Compound & Case & Functional & Remark & ⁶⁹Ga isotropic HFC constant [MHz] & ⁶⁹Ga hyperfine tensor principal component with the smallest absolute value [MHz] & ⁶⁹Ga hyperfine coupling A$_{yy}$ (intermediate-magnitude principal value) [MHz] & Largest-magnitude principal value of the ⁶⁹Ga hyperfine tensor [MHz] \\
\hline
amorphous In-Ga-Zn oxide (In:Ga:Zn = 1:2:1) & Ga atom (neighbours O at 1.84, 1.91, 1.91 and 1.92 Å; nearest metal In at 3.06 Å; 4.52 Å from the defect) at an O vacancy (charge +1; the missing O was bonded to 1 In, 1 Ga and 1 Zn; nearest metals In at 1.9 Å, Zn at 2.0 Å, Ga at 2.7 Å, Zn at 3.4 Å and Ga at 3.5 Å) & DFT (r2SCAN) & not checked against measurements; a learned potential made the glass; it may ionize in a larger cell; this method's Ga and In couplings were 30 to 70% too small in two measured radicals; the isotropic part lacks core polarization; this form is never the stable one in HSE06 & 77.7 & 76.7 & 77.0 & 79.6 \\
amorphous InGaZnO$_4$ & Ga atom (neighbours O at 1.87, 1.87 and 1.90 Å; H at 1.77 Å; nearest metal Zn at 2.90 Å; 1.74 Å from the defect) at an O vacancy holding one H (charge 0; as H on metal; the missing O was bonded to 3 In and 1 Ga; nearest metals Ga at 1.7 Å, In at 2.0 Å, In at 2.3 Å, In at 2.5 Å and Ga at 3.4 Å) & HSE06 on r²SCAN geometries & not checked against measurements; a learned potential made the glass; this method's Ga and In couplings were 30 to 70% too small in two measured radicals; the isotropic part lacks core polarization; this form is never the stable one in HSE06 & 667 & 621 & 625 & 755 \\
amorphous Ga2O3 & Ga atom (neighbours O at 1.91, 1.91, 1.93 and 2.00 Å; nearest metal Ga at 2.92 Å; 1.89 Å from the defect) with the most spin in its sphere at an O vacancy (charge +1; the missing O was bonded to 3 Ga; nearest metals Ga at 1.7 Å, Ga at 1.9 Å, Ga at 2.4 Å, Ga at 3.3 Å and Ga at 3.6 Å) & HSE06 on r²SCAN geometries & not checked against measurements; a learned potential made the glass; this method's Ga and In couplings were 30 to 70% too small in two measured radicals; the isotropic part lacks core polarization; this form is never the stable one in HSE06 & 1119 & 1082 & 1084 & 1193 \\
amorphous In-Ga-Zn-O (In:Ga:Zn = 1:4:1) & Ga atom (neighbours O at 1.81, 1.84 and 1.95 Å; nearest metal Zn at 2.95 Å; 1.67 Å from the defect) with the most spin in its sphere at an O vacancy (charge +1; the missing O was bonded to 1 In, 2 Ga and 1 Zn; nearest metals Ga at 1.7 Å, Zn at 2.0 Å, Ga at 2.3 Å, In at 2.4 Å and Ga at 3.5 Å) & DFT (r2SCAN) & not checked against measurements; a learned potential made the glass; this method's Ga and In couplings were 30 to 70% too small in two measured radicals; the isotropic part lacks core polarization; this form is never the stable one in HSE06 & 1732 & 1660 & 1661 & 1874 \\
amorphous GaZnO_x (Ga/Zn = 1/1) & Ga atom (neighbours O at 1.82, 1.83, 1.83 and 1.88 Å; nearest metal Ga at 3.03 Å; 2.47 Å from the defect) at interstitial H (charge 0; as H on metal; nearest metals Zn at 1.8 Å, Zn at 1.9 Å, Ga at 2.5 Å, Ga at 3.2 Å and Zn at 3.5 Å) & HSE06 on r²SCAN geometries & a learned potential made the glass; the structure isn't a minimum in HSE06; this method's Ga and In couplings were 30 to 70% too small in two measured radicals; the isotropic part lacks core polarization; this form is never the stable one in HSE06 & -31.4 & -30.7 & -31.6 & -31.9 \\
amorphous GaZnO_x (Ga/Zn = 5/1) & Ga atom (neighbours O at 1.86, 1.88 and 1.88 Å; H at 1.71 Å; nearest metal Ga at 2.74 Å; 1.57 Å from the defect) at an O vacancy holding one H (charge 0; as H on metal; the missing O was bonded to 3 Ga; nearest metals Ga at 1.6 Å, Ga at 1.8 Å, Ga at 2.0 Å, Ga at 3.5 Å and Ga at 3.5 Å) & LAK on r²SCAN geometries & not checked against measurements; a learned potential made the glass; the structure isn't a minimum in HSE06; the isotropic part lacks core polarization; this form is never the stable one in HSE06 & 310 & 271 & 272 & 385 \\
amorphous GaZnO_x (Ga/Zn = 2/1) & Ga atom (neighbours O at 1.80, 1.82, 1.87 and 1.91 Å; nearest metal Ga at 3.20 Å; 4.25 Å from the defect) at an O vacancy (charge +1; the missing O was bonded to 2 Ga and 1 Zn; nearest metals Zn at 1.9 Å, Ga at 1.9 Å, Ga at 2.5 Å, Ga at 3.1 Å and Ga at 3.2 Å) & LAK on r²SCAN geometries & not checked against measurements; a learned potential made the glass; the isotropic part lacks core polarization; this form is never the stable one in HSE06 & 53.1 & 49.5 & 49.8 & 60.1 \\
amorphous In-Ga-Zn-O (In:Ga:Zn = 1:3:2) & Ga atom (neighbours O at 1.77, 1.80 and 1.88 Å; nearest metal Ga at 2.87 Å; 1.7 Å from the defect) at an O vacancy (charge +1; the missing O was bonded to 3 Ga; nearest metals Ga at 1.7 Å, Ga at 1.9 Å, Ga at 2.2 Å, Ga at 3.4 Å and Ga at 3.5 Å) & HSE06 on r²SCAN geometries & not checked against measurements; a learned potential made the glass; this method's Ga and In couplings were 30 to 70% too small in two measured radicals; the isotropic part lacks core polarization; this form is never the stable one in HSE06 & 384 & 345 & 347 & 460 \\
amorphous In-Ga-Zn-O (In:Ga:Zn = 1:3:6) & Ga atom (neighbours O at 1.86, 1.87 and 1.93 Å; nearest metal Zn at 3.03 Å; 1.75 Å from the defect) with the most spin in its sphere at an O vacancy (charge +1; the missing O was bonded to 2 Ga and 1 Zn; nearest metals Ga at 1.7 Å, Zn at 2.6 Å, Zn at 3.1 Å, Ga at 3.2 Å and Zn at 3.5 Å) & LAK on r²SCAN geometries & not checked against measurements; a learned potential made the glass; the isotropic part lacks core polarization; this form is never the stable one in HSE06 & 3420 & 3340 & 3341 & 3580 \\
amorphous InGaO_x (In/Ga = 1/2) & Ga atom (neighbours O at 1.82, 1.94 and 1.98 Å; nearest metal Ga at 2.89 Å; 1.78 Å from the defect) with the most spin in its sphere at an O vacancy (charge +1; the missing O was bonded to 3 Ga; nearest metals Ga at 1.8 Å, Ga at 2.3 Å, Ga at 2.7 Å, Ga at 2.9 Å and Ga at 3.0 Å) & LAK on r²SCAN geometries & not checked against measurements; a learned potential made the glass; it may ionize in a larger cell; the isotropic part lacks core polarization; this form is never the stable one in HSE06 & 3392 & 3317 & 3319 & 3538 \\
amorphous InGaO_x (In/Ga = 1/5) & Ga atom (neighbours O at 1.85, 1.85, 1.88 and 1.90 Å; nearest metal Ga at 3.00 Å; 2.34 Å from the defect) at an O vacancy holding one H (charge 0; as H on metal; the missing O was bonded to 1 In and 3 Ga; nearest metals Ga at 1.9 Å, Ga at 2.1 Å, In at 2.3 Å, Ga at 2.3 Å and In at 3.5 Å) & HSE06 on r²SCAN geometries & not checked against measurements; a learned potential made the glass; it may ionize in a larger cell; this method's Ga and In couplings were 30 to 70% too small in two measured radicals; the isotropic part lacks core polarization; this form is never the stable one in HSE06 & 74.6 & 68.9 & 69.4 & 85.6 \\